Computed values

With transition-state theory on rev-vdW-DF2//r2SCAN+rVV10 (no better than guessing on published processes), we obtain for the initial uptake of TaCl5 after the inhibitor (dimethylamino)trimethylsilane (100 Pa; a full layer wherever it stays) on uncovered Cu(111) compared with a SiOCH surrogate, methylated amorphous SiO2 carrying 2.8 Si-bound CH3 and 1.4 OH per nm² (10 Pa precursor partial pressure) (remark: this method missed its lab check on sticking probabilities; first steps on ideal surfaces, not a film's selectivity; one patch of a glass that a learned potential made; the limits are for a further step that takes 1 s or no time; the slab may have a lower form; this approach missed its lab check on selectivity) a lower limit of log_10[R_uptake(Cu(111))/R_uptake(SiOCH)] at 250 °C of 12.2, a lower limit of log_10[R_uptake(Cu(111))/R_uptake(SiOCH)] at 400 °C of 6.8, a lower limit of log_10[R_uptake(Cu(111))/R_uptake(SiOCH)] at 550 °C of 3.4, an upper bound on log10 of the uptake-rate ratio, Cu(111) to SiOCH, at 250 °C of 17.2, an upper bound on log10 of the uptake-rate ratio, Cu(111) to SiOCH, at 400 °C of 14.4 and an upper bound on log10 of the uptake-rate ratio, Cu(111) to SiOCH, at 550 °C of 12.3.